Calculated properties

vdW-DF2 gives cubic TiMoCo$_{6}$ in #225 a density of states within about 0.2 eV of the Fermi energy of 1.073 states/eV per atom, a G$_{VRH}$ of 115.7 GPa, a Hill Young's modulus E$_{H}$ of 291.8 GPa, a C11 of 314.9 GPa, a C12 of 148.2 GPa and a C44 of 144.1 GPa.
HSE06 hybrid DFT gives monoclinic Cu$_{4}$LiAl in #12 (uniaxial [001] strain of -1%) a density of states within about 0.2 eV of the Fermi energy of 0.237 states/eV per atom.
DFT (PBEsol) predicts that Pd3Cu2In2 in R-3m (+1% biaxial strain in the (0001) plane, other dimensions held) has a density of states within about 0.2 eV of the Fermi energy of 0.365 states/eV per atom, a strain energy per atom of 3.105 meV per atom and a mean biaxial stress (tension positive) of 3.120 GPa.
DFT-LDA gives cubic Ag$_{3}$Zn in #221 a density of states within about 0.2 eV of the Fermi energy of 0.262 states/eV per atom and a ⟨v$_{F}$⟩ of 11.65 10⁵ m/s.
DFT (PBEsol) gives orthorhombic IrCu$_{6}$ in #69 a density of states within about 0.2 eV of the Fermi energy of 0.453 states/eV per atom.
r2SCAN+rVV10 predicts that monoclinic MnIrO$_{4}$ in #10 ((100)-plane biaxial strain: +2%, cell clamped out of plane) (remark: doubtful) has a density of states within about 0.2 eV of the Fermi energy of 0.315 states/eV per atom, a spin polarization near the Fermi level of 84.10 %, a maximum atom-resolved spin moment of 2.916 μB, a strain energy per atom of 10.89 meV per atom and a mean biaxial stress (tension positive) of 7.492 GPa.
DFT-LDA gives tetragonal Ni$_{5}$AlAs in #123 a density of states within about 0.2 eV of the Fermi energy of 0.182 states/eV per atom.
MS-PBEl predicts that CrB in Cmcm has a density of states within about 0.2 eV of the Fermi energy of 0.596 states/eV per atom and a ⟨v$_{F}$⟩ of 3.614 10⁵ m/s.